Computed values

crystal	case	functional	remark	result	experiment
junction between strontium stannate and lead metastannate (substrate: PbSnO3(001))	-	a dielectric-dependent hybrid+SOC	this method failed a lab check: barrier for electrons	conduction band offset Ec(PbSnO3) − Ec(SrSnO3) 0.023 eV	-
WIr on c-BN(110)	-	DFT-r2SCAN	-	specific interface energy γi 4.29 J/m^2	-
PdCoO2(01−12) covered by nickel monoaluminide (110)	-	r2SCAN+rVV10	this method failed its lab check	work of interfacial separation per unit area 2.31 J/m^2; work of adhesion (capped at twice the metal surface energy) 2.31 J/m^2; contact angle 81 deg	-
monolayer hafnium nitride chloride stacked on monolayer gallium(II) sulfide	-	r2SCAN+rVV10	-	binding energy Eb 12.90 meV/Å²; interlayer spacing 3.385 Å; interface dipole -0.058 eV	-
junction between CdSeTe (75% Te) and indium antimonide (substrate: InSb(110))	-	HSE06+SOC	this method failed a lab check: barrier for electrons	conduction band offset Ec(InSb) − Ec(CdSe0.25Te0.75) -0.179 eV	-
ZrRh3 on Cd2SeTe(110)	-	DFT-r2SCAN	-	specific interface energy γi 0.74 J/m^2	-
silver(100) on barium zinc oxysulfide (010)	-	r2SCAN+rVV10	this method failed a lab check: work of separation	interface separation energy 0.78 J/m^2	-
platinum silicide (100) on platinum diphosphide (100)	-	r2SCAN+rVV10	-	smallest cross-interface atomic separation 2.21 Å; interface dipole -0.30 eV	-
tantalum(V) nitride (011) covered by antimony(0001)	-	r2SCAN+rVV10	-	interfacial separation 1.77 Å	-
V3B2/3C-SiC(100) Schottky junction	-	r2SCAN with HSE06 band edges	this method failed its lab check	φBn 0.15 eV; φBp 2.07 eV	-
copper aluminum ditelluride (110)/cadmium tin arsenide (110) heterostructure	-	r2SCAN+rVV10 with dielectric-dependent hybrid r2SCAN band edges	not checked against measurements	valence band offset Ev(CuAlTe2) − Ev(CdSnAs2) -0.13 eV; conduction band offset Ec(CuAlTe2) − Ec(CdSnAs2) 1.92 eV	-
junction between InGaP (87.5% In) and indium phosphide (substrate: In0.9375Ga0.0625P(001))	-	HSE06+SOC	-	conduction band offset Ec(InP) − Ec(In0.875Ga0.125P) -0.010 eV; valence band offset Ev(In0.875Ga0.125P) − Ev(InP) 0.004 eV; theoretical energy gap of In0.875Ga0.125P 1.399 eV; theoretical energy gap of InP 1.392 eV	-
largely disordered Zr3Ni on amorphous Al2O3 with 4.5 O/nm² between them	-	DFT-r2SCAN	a learned potential made the glass; this method failed its lab check	effective work function (EWF) 3.286 eV	-
Ti5Si3(0001)/Si0.5Ge0.5(111) interface with C substituted for Ge or Si	2D concentration of 1.88×10¹⁴ atoms per cm²	DFT-HSE06	another sort of site lies lower; the contact is strongly strained; a lone dopant may differ; an idealized interface; the same calculation in r2SCAN failed its lab check	segregation energy from bulk Si0.5Ge0.5 -2.91 eV; segregation energy from bulk Ti5Si3 -3.54 eV; partition energy in Ti5Si3 relative to Si0.5Ge0.5 0.63 eV	-
P4/nmm LaOBr(001) on Fm-3m Ni(110)	-	r2SCAN+rVV10	an idealized interface; this method failed its lab check	ion-clamped inverse interfacial capacitance Ci⁻¹ -1.5 m²/F; EOT increase with ions held fixed -0.5 Å	-
In in Mo at 750 K	-	DFT-r2SCAN	-	Gibbs energy of GB segregation -0.892 eV; segregation energy at the most favourable site -1.208 eV; change in crystal volume due to one solute atom 3.894 Å^3	-
P6/mmm TaB2(0001) on P-6m2 InSe(0001)	-	r2SCAN+rVV10 with HSE06 band edges	this method failed a lab check: a barrier's change between two metals on one substrate	φBn 0.50 eV; φBp 0.60 eV	-
Pt on AlN(000-1)	-	r2SCAN with HSE06 band edges	this method failed its lab check	φBn 3.54 eV; φBp 2.06 eV	Pt on AlN: Schottky barrier for electrons = 0.9 eV (film, 293 K, apparent barrier, ideality factor 5.5, inhomogeneous interface, 2 nm GaN cap, Si-doped, I-V)
scandium trialuminide (100) on titanium trialuminide (001)	-	r2SCAN+rVV10	-	interface separation energy 3.05 J/m^2; smallest cross-interface atomic separation 2.57 Å; ΔΦ (ScAl3 relative to TiAl3) 0.05 eV	-
P63/mmc Pt2Si3(0001) on P21/c La2SiO5(100)	-	r2SCAN+rVV10 with HSE06 band edges	this method failed a lab check: a barrier's change between two metals on one substrate	φBn 2.17 eV; φBp 4.07 eV	-
Ti5Si3(0001)/Si(111) interface with Al substituted for Si	2D concentration of 0.49×10¹⁴ atoms per cm²	DFT-r2SCAN	another sort of site lies lower; an idealized interface; this method failed its lab check	change in electron barrier height upon doping 0.02 eV	-
a-Si0.6La0.4O1.8/4H-SiC	-	r2SCAN with hybrid band edges	a learned potential made the glass; this method failed a lab check: barrier for electrons	ΔEc (barrier for electrons) 2.244 eV	-
nickel(111) on lithium phosphide (0001)	-	r2SCAN+rVV10	this method failed a lab check: work of separation	interface separation energy 1.62 J/m^2	-
Ni3Hf gate on a-Al2O3	-	DFT-r2SCAN	a learned potential made the glass	work function of the separated electrode 3.988 eV; W_sep (unrelaxed) 2.159 J/m^2	-
Au/Mo metal–metal heterointerface	-	DFT-r2SCAN	-	excess energy per unit interface area 0.828 J/m^2; ideal work of adhesion 3.086 J/m^2	-
YRh5 on H-terminated diamond(111)	-	r2SCAN with HSE06 band edges	this method failed its lab check	φBn 3.32 eV; φBp 1.97 eV	-
Ti5Si3(0001)/Si(111) interface with As substituted for Si	2D concentration of 1.95×10¹⁴ atoms per cm²	DFT-r2SCAN	another sort of site lies lower; the contact is strongly strained; an idealized interface; this method failed its lab check	energy with respect to the main interfacial site when replacing Si in the silicon interior 1.25 eV; relative energy ΔE (Si site, Si atomic layer 6, main interface site = 0) 1.11 eV; energy difference ΔE (substitutional site in the 3rd Si atomic plane minus main interfacial site) 0.61 eV; dopant energy on the Si lattice site in the second Si atomic layer from the interface, relative to the primary interface site 0.25 eV; relative energy when substituting for Si in the first Si atomic layer (main interface site = 0) 0.48 eV; energy of the Si-site substitutional defect in the first atomic layer on the Ti5Si3 side, relative to the primary interface site 0.31 eV	-
junction between barium zirconate and SrZr0.75Hf0.25O3 (substrate: BaZrO3(001))	-	a dielectric-dependent hybrid+SOC	-	valence band offset Ev(BaZrO3) − Ev(SrZr0.75Hf0.25O3) 0.194 eV; theoretical energy gap of BaZrO3 5.163 eV; theoretical energy gap of SrZr0.75Hf0.25O3 5.846 eV	-
AlInAs2(100) [zincblende (110)]/AlInP2(100) [zincblende (110)] heterostructure	-	DFT-HSE06	not checked against measurements	valence band offset Ev(AlInAs2) − Ev(AlInP2) 0.56 eV; conduction band offset Ec(AlInAs2) − Ec(AlInP2) -0.22 eV	-
aluminum nitride (10-10) on ruthenium(10-10)	-	r2SCAN+rVV10	this method missed its lab check	normal component of the film's electronic dielectric tensor 4.20	-
Pm-3m Pd3Sn(100) on F-43m GaSb(100)	-	r2SCAN+rVV10	this method failed a lab check: work of separation	interface separation energy 2.93 J/m^2	-
yttrium monosilicide/InGaAs2(001) Schottky junction	-	r2SCAN with HSE06 band edges	this method failed a lab check: a barrier's change between two contacts on one III–V crystal; this method failed a lab check: a barrier's change between two nitrides or other such compounds on Si or Ge	φBn -0.32 eV; φBp 0.84 eV	-